At the DFT (r2SCAN) level, Fe$_2$TaAl (P4/mmm, no. 123) shows a net moment of 0.00 μB/atom.
At the DFT (r2SCAN) level, TiVN (P4/nmm, no. 129) shows a net moment of 0.00 μB/atom.